niobium diantimonide in C2/m, #12, free holes by r2SCAN+SOC (remark: The undoped crystal's own electrons and holes change the coefficient by 10 μV/K or more up to 10²⁰ per cm³ at 300 K, up to 10²¹ at 600 K and up to 10²¹ at 900 K, and the second set's often at heavier doping and lower temperature too. Those values, of which some even have their sign reversed, hang on the overlap, and on giving electrons and holes the same relaxation time. HSE06 gives these bands no gap) => maximum power factor divided by relaxation time at 300 K 3.7 ×10¹⁰ W/(m K² s), maximum power factor divided by relaxation time at 600 K 11 ×10¹⁰ W/(m K² s), maximum power factor divided by relaxation time at 900 K 15 ×10¹⁰ W/(m K² s)
YRhO3 in Pnma, #62, for T = 600 K by r2SCAN => intragranular κ_lat along the a axis (grain size 100 nm) 2.9 W/mK, b-axis κph within one 100 nm crystallite 2.2 W/mK, κL ∥ c (within one 100 nm grain) 1.9 W/mK
barium digermanide in Pnma, #62 by r2SCAN => high-frequency relative permittivity 11.5, ionic contribution to the dielectric constant 7.19, refractive index (RI) 3.40, refractive index anisotropy (Δn) 0.106, below-bandgap Fresnel reflectance 0.297, electronic polarizability 17.1 Å³ per formula unit
GeNb2O6 in Cc, #9, free holes by HSE06+SOC => thermoelectric power at 900 K and a carrier density of 1e+18 cm⁻³ 734 μV/K, thermoelectric power at 900 K and a carrier density of 1e+19 cm⁻³ 536 μV/K, thermoelectric power at 900 K and a carrier density of 1e+20 cm⁻³ 338 μV/K, thermoelectric power at 900 K and a carrier density of 1e+21 cm⁻³ 148 μV/K
Hf2V3Ni in R-3m by r2SCAN => ħω_p,a 3.5 eV, plasma energy along the c axis 2.8 eV
strontium orthotellurate in P21/c, #14 by r2SCAN => frequency of the highest phonon mode 710 cm⁻¹, highest zone-center longitudinal optical phonon frequency 710 cm⁻¹, DOS-weighted average phonon frequency ωav 313 cm⁻¹, ΘD from the first moment of the phonon DOS 600 K, max. phononic bandgap width 93 cm⁻¹, zero-point energy (ZPE) 58.1 meV/atom
SrTiTeO6 in P-31c, #163 by r2SCAN => 298 K rms displacement ⟨u_c²⟩^(1/2) of oxygen atoms 0.094 Å, rms thermal displacement of O atoms normal to the c axis at 298 K 0.090 Å
HfOSe in P213, #198 by r2SCAN => maximum polar-mode LO frequency ωLO 578 cm⁻¹
CaTi2O5 in Pbam, #55 by r2SCAN => rms vibrational amplitude of calcium along a single axis at T = 298 K 0.084 Å, rms vibrational amplitude of titanium along a single axis at T = 298 K 0.067 Å, rms vibrational amplitude of oxygen along a single axis at T = 298 K 0.082 Å
SbSe2 in C2/m by r2SCAN+rVV10 => rms vibrational amplitude of antimony along a single axis at T = 0 K 0.045 Å, rms vibrational amplitude of selenium along a single axis at T = 0 K 0.047 Å
RbMgAuSe2 in Cmme, #67 by r2SCAN+rVV10 => RMS atomic displacement (Rb, a axis, 298 K) 0.201 Å, rms displacement of Rb along the b axis at 298 K 0.176 Å, 298 K rms displacement ⟨u_c²⟩^(1/2) of rubidium atoms 0.159 Å, RMS atomic displacement (Mg, a axis, 298 K) 0.129 Å, rms displacement of Mg along the b axis at 298 K 0.136 Å, 298 K rms displacement ⟨u_c²⟩^(1/2) of magnesium atoms 0.188 Å
SrGa4S7 in Pmn21, #31, for T = 300 K by r2SCAN => median mean free path of heat carriers 20 nm, median phonon group velocity (heat-carrying modes) 1.6 km s⁻¹, median lifetime of heat-carrying phonons 11 ps